{"compound": "orthorhombic ScNi2SiB2", "space_group": "Cmmm, No. 65", "method": "r2SCAN meta-GGA", "magnetic moment [μB per atom]": 0.00}
{"compound": "NbCrMnGaC2", "space_group": "P-6m2", "method": "r2SCAN meta-GGA", "magnetic moment [μB per atom]": 0.00}
{"compound": "tetragonal Al2WO6", "space_group": "P42/mnm, No. 136", "method": "HSE06 hybrid DFT", "calculated band gap [eV]": 3.05}
{"compound": "TiVMn2", "space_group": "Fm-3m", "system": "double counting: fixed, bands: pbesol, kelvin: 600", "method": "PBEsol+DMFT at 600 K with a fixed double counting", "magnetic ions' share of the states at the poorer edge of the gap by DMFT, taken as 0 if there is no gap or a wide band sets it [%]": 0.00, "mean lasting moment of the Mn atoms by DMFT [μB]": 0.28}
{"compound": "trigonal CaZrO", "space_group": "P-3m1, No. 164", "method": "r2SCAN meta-GGA", "remark": "the magnetic order is undecided", "largest atomic moment [μB]": 0.04, "magnetisation [T]": 0.04, "size of the spin polarisation at Fermi level [%]": 62}
{"compound": "monoclinic LaYCrO6", "space_group": "P2/c, No. 13", "method": "r2SCAN meta-GGA", "density [g/cm³]": 5.24, "energy above competing phases [meV/atom]": 9, "cohesive energy [eV/atom]": 6.19}
{"compound": "orthorhombic CoAlB4", "space_group": "Cmmm, No. 65", "method": "r2SCAN meta-GGA", "volume [Å³ per atom]": 8.1}
{"compound": "monoclinic Bi2ZrO5", "space_group": "C2, No. 5", "method": "r2SCAN+rVV10", "density [g/cm³]": 7.98, "energy above competing phases [meV/atom]": 36, "cohesive energy [eV/atom]": 5.40}
{"compound": "monoclinic NiGeWO6", "space_group": "P2/c, No. 13", "method": "r2SCAN+U", "density [g/cm³]": 7.47, "energy above competing phases [meV/atom]": 25}
{"compound": "tetragonal Sr2ZnN2", "space_group": "I4/mmm, No. 139", "method": "r2SCAN meta-GGA", "calculated band gap [eV]": 1.13}
{"compound": "triclinic CuCoIn2Se5", "space_group": "P1, No. 1", "method": "r2SCAN+rVV10", "remark": "the magnetic order is undecided", "magnetic moment [μB per atom]": 0.03}
{"compound": "TlFeO2", "space_group": "P21", "method": "r2SCAN meta-GGA", "largest atomic moment [μB]": 3.55, "magnetisation [T]": 0.00, "lead of parallel spins over the best other order [meV per magnetic atom]": -328}
{"compound": "Zn3PoO6", "space_group": "R3", "method": "r2SCAN meta-GGA", "formation energy [eV per atom]": -1.24}
{"compound": "trigonal VRu3Si2 (11-20) surface", "space_group": "P-3m1, No. 164", "method": "r2SCAN meta-GGA", "surface energy [J/m²]": 1.98}
{"compound": "hexagonal AsF5 (10-12) surface", "space_group": "P63/mmc, No. 194", "method": "r2SCAN+rVV10", "surface energy [J/m²]": 0.13}
{"compound": "monoclinic Ga3Bi5", "space_group": "P21/m, No. 11", "method": "r2SCAN+rVV10", "volume [Å³ per atom]": 29.1}
{"compound": "NaAuF2", "space_group": "R-3m", "method": "r2SCAN meta-GGA", "volume [Å³ per atom]": 14.9}
{"compound": "orthorhombic AlSnF7", "space_group": "Imma, No. 74", "method": "r2SCAN meta-GGA", "mass that the first step gives off as F2 [%]": 6.8}
{"compound": "tetragonal VTcO4", "space_group": "I41md, No. 109", "method": "r2SCANh", "largest atomic moment [μB]": 1.62, "magnetisation [T]": 0.00, "lead of parallel spins over the best other order [meV per magnetic atom]": -10}
{"compound": "monoclinic Ti5Ge", "space_group": "P21/m, No. 11", "method": "r2SCAN meta-GGA", "volume [Å³ per atom]": 16.4}
{"compound": "monoclinic Cu2ZrRuO6", "space_group": "P21, No. 4", "method": "r2SCAN meta-GGA", "density [g/cm³]": 6.19, "energy above competing phases [meV/atom]": 125, "cohesive energy [eV/atom]": 5.35}
{"compound": "AgSbSe2", "space_group": "R-3m", "method": "HSE06 hybrid DFT", "calculated band gap [eV]": 0.22, "measured": "AgSbSe2 (Fm-3m): band gap 0.58 eV (298 K)"}
{"compound": "tetragonal Cd2BeTe3", "space_group": "P42/mnm, No. 136", "method": "r2SCAN+rVV10", "magnetic moment [μB per atom]": 0.00}
{"compound": "SrNbO2", "space_group": "R-3", "method": "r2SCAN meta-GGA", "density [g/cm³]": 5.83, "energy above competing phases [meV/atom]": 276, "cohesive energy [eV/atom]": 5.89, "states at Fermi level [per eV per atom]": 0.17}
{"compound": "cubic K2LiAlH6", "method": "r2SCAN meta-GGA", "mass that the first step gives off as H2 [%]": 3.13}
{"compound": "triclinic InCrBr7", "space_group": "P-1, No. 2", "method": "r2SCAN+U+rVV10", "largest atomic moment [μB]": 2.90, "magnetisation [T]": 0.00, "lead of parallel spins over the best other order [meV per magnetic atom]": -1}
{"compound": "VOSe", "space_group": "P21/m", "method": "r2SCAN+rVV10", "volume [Å³ per atom]": 15.0}
{"compound": "tetragonal La2FeTiPN3 (001) surface", "space_group": "P4/nmm, No. 129", "method": "r2SCAN meta-GGA", "ionization energy [eV]": 2.97}
{"compound": "hexagonal MoGe3P5", "space_group": "P63/mmc, No. 194", "method": "r2SCAN+rVV10", "calculated band gap [eV]": 0.00}
{"compound": "Si2B11P", "space_group": "Cm", "method": "r2SCAN meta-GGA", "formation energy [eV per atom]": -0.18}
{"compound": "orthorhombic Al(C2N3)(CN2)", "space_group": "Pmma, No. 51", "method": "r2SCAN+rVV10", "magnetic moment [μB per atom]": 0.00}
{"compound": "monoclinic IrTaNbO7", "space_group": "P21/c, No. 14", "method": "r2SCAN+rVV10", "density [g/cm³]": 8.44, "cohesive energy [eV/atom]": 6.65, "states at Fermi level [per eV per atom]": 0.186}